With r2SCAN+rVV10 on rescaled PBEsol geometries, we obtain for a kink on the close-packed B-type step (triangular microfacet) on the (111) surface of Co (space group No. 225) (non-reconstructed (13 15 7) vicinal model, 8.6 Å between kinks, 7.1 Å terraces) (remark: this method missed its lab check) a kink creation energy of 156 meV, an average distance between independent, thermally generated kinks as estimated at 25 °C of 53 nm, an average distance between independent, thermally generated kinks as estimated at 200 °C of 5.9 nm and an average distance between independent, thermally generated kinks as estimated at 400 °C of 2.0 nm.
Calculations on a kink in a step parallel to the [11̄1] direction on the (110) facet of Ta (space group No. 229) (non-reconstructed (15 10 3̄) vicinal model, 10.4 Å between kinks, 9.1 Å terraces) with DFT-PBEsol (remark: not checked against measurements; not converged with the slab's thickness or the k-mesh; depends on the convention for the step's length, here its perpendicular projection) yield a kink formation energy of one of its two sorts of kink of 105 meV.
Calculations on a kink in a step parallel to the [001] direction on the (110) facet of W (space group No. 229) (non-reconstructed (14 7 1̄) vicinal model, 11.0 Å between kinks, 6.7 Å terraces) with RPBE on rescaled PBEsol geometries (remark: the same calculation in r2SCAN+rVV10 missed its lab check; not converged with the slab's thickness or the k-mesh; negative in at least one functional, perhaps from numerical error or the kinks' interaction) yield a kink creation energy of -15 meV.
Calculations on an A-step kink (close-packed edge, square microfacet) on (111) terraces of Rh (space group No. 225) (from the unreconstructed (15 13 23) vicinal surface, kink spacing 12.0 Å, terrace width 8.7 Å) with DFT-PBEsol (remark: the same calculation in r2SCAN+rVV10 missed its lab check; not converged with the slab's thickness or the k-mesh) yield a kink creation energy of 236 meV, an average distance between independent, thermally generated kinks as estimated at 25 °C of 1300 nm, an average distance between independent, thermally generated kinks as estimated at 200 °C of 43 nm and an average distance between independent, thermally generated kinks as estimated at 400 °C of 8.0 nm.
Calculations on a step kink (close-packed steps, A/B alternating) on the (0001) surface of Ti (space group No. 194) (non-reconstructed (1̄ 3 2̄ 18) vicinal slab, 7.2 Å kink separation, 9.0 Å terrace width, mean value for step types A and B) with DFT-PBEsol (remark: the same calculation in r2SCAN+rVV10 missed its lab check; not converged with the slab's thickness or the k-mesh) yield a kink creation energy of 111 meV, an average distance between independent, thermally generated kinks as estimated at 25 °C of 11 nm, an average distance between independent, thermally generated kinks as estimated at 200 °C of 2.5 nm and an average distance between independent, thermally generated kinks as estimated at 400 °C of 1.3 nm.